Simulation summary

Within r2SCAN on r2SCAN+rVV10 geometries, a free-standing (110) slab of tetragonal (P42/nmc) ZrO2 with 6 cation layers (hkl in the 3.6 × 3.6 × 5.2 Å cell setting, 2 HF/26 Å² adsorbed on each face) (remark: not checked against measurements; sensitive to the arrangement of H) is found to have a magnitude of the difference between its faces' vacuum levels of 0.00 eV.

Within LDA on r2SCAN+rVV10 geometries, a free-standing (001) film of 8 cation layers cut from monoclinic (P21/c) HfO2 (with 2 H2O taken up on each face per 26 Å² cell) (remark: not checked against measurements; sensitive to the arrangement of H) is found to have a magnitude of the difference between its faces' vacuum levels of 0.00 eV.

a free-standing (001) film of 6 cation layers cut from monoclinic (P21/c) Hf0.5Zr0.5O2 (Hf and Zr in alternate planes, with 2 × (O replaced by NH) on each face per 27 Å² cell) was studied in LDA on r2SCAN+rVV10 geometries (remark: not checked against measurements; sensitive to the arrangement of H), where its magnitude of the difference between its faces' vacuum levels equals 0.39 eV.